First-principles data

formula & space group & case & measured & theory & E$_{form}$ [eV atom⁻¹] \\
\hline
NbPt$_{7}$B & P4/mcc & - & - & DFT-LDA & -0.2 \\
Ba5BeTa24O66 & C2 & - & - & r²SCAN & -3.1 \\
Rb$_{2}$LaCo$_{4}$Ge$_{4}$ & I4/mmm & - & - & r²SCAN+rVV10 & -0.2 \\
RaCu$_{2}$ThS$_{4}$ & Cm & - & - & r²SCAN & -1.6 \\
W$_{3}$IrC$_{2}$ & P$\bar{6}$m2 & - & - & r²SCAN & -0.2 \\
Cs$_{2}$HgSnSe$_{4}$ & P2/c & - & - & r²SCAN+rVV10 & -0.9 \\
InPa$_{2}$O$_{6}$ & P$\bar{3}$m1 & - & - & r²SCAN+rVV10 & -3.3 \\
V$_{4}$Au$_{2}$C$_{3}$ & P$\bar{3}$m1 & - & - & r²SCAN & -0.5 \\
La$_{4}$C & Pm$\bar{3}$m & non-spin-polarized & - & r²SCAN & 0.0 \\
double perovskite Sr$_{2}$NiIrO$_{6}$ & P2$_{1}$/c & - & - & r²SCAN+U & -2.0 \\
Hf3Si3As2Te & C2/m & - & - & r²SCAN & -0.7 \\
Cs7KZr4Ti6Ge6O35Te & P1 & - & - & r²SCAN & -2.7 \\
Li3AlVS4 & P21/m & - & - & r²SCAN+rVV10 & -1.3 \\
Tl$_{2}$Sr$_{11}$Zn$_{23}$O$_{36}$ & Pm & - & - & HSE & -1.8 \\
scheelite TmVO$_{4}$ & - & - & - & r²SCAN & -3.3 \\
RhPdCu2ZnAl3 & P4/nmm & - & - & r²SCAN & -0.6 \\
Hf$_{2}$ZrO$_{6}$ & P4$_{2}$/nmc & - & - & HSE & -3.6 \\
SrSO$_{4}$ & P2$_{1}$/c & - & SrSO4 (Pnma): formation enthalpy = -1453.1 kJ/mol, or -2.5101 eV/atom (298 K) & HSE & -2.3 \\
PtTiS$_{4}$ & P$\bar{3}$m1 & - & - & r²SCAN+rVV10 & -1.0 \\
BaTa18Mo16As4 & P4/mmm & - & - & r²SCAN+rVV10 & -0.3 \\
MgCdZn2Te4 & I-42m & - & - & HSEsol & -0.7 \\
BeMoO$_{4}$ & I$\bar{4}$ & - & - & r²SCAN & -2.4 \\
Hf$_{2}$Nb$_{3}$Sn$_{2}$C$_{4}$ & P$\bar{3}$m1 & - & - & r²SCAN & -0.6 \\
K$_{4}$MgBr$_{6}$ & R$\bar{3}$c & - & - & r²SCAN+rVV10 & -1.9 \\
TiW$_{2}$C$_{3}$ & P6$_{3}$/mmc & - & - & GGA-PBEsol & -0.5 \\
Li2GeI2Br2 & R-3m & - & - & HSE06+D3 & -1.1 \\
La2PdGa & P21/m & - & - & r²SCAN & -0.7 \\
In$_{3}$Te$_{4}$ & R$\bar{3}$m & - & - & r²SCAN+rVV10 & -0.4 \\
Zr$_{4}$C$_{3}$Te$_{2}$ & P6$_{3}$/mmc & - & - & r²SCAN & -0.8 \\
Hf6OsSb2 & P-62m & - & - & GGA-PBEsol & -0.5 \\
SrLaMgSbO$_{6}$ & P2$_{1}$ & - & - & r²SCAN & -2.9 \\
YTi$_{7}$N$_{8}$ & Fm$\bar{3}$m & - & - & r²SCAN & -1.9 \\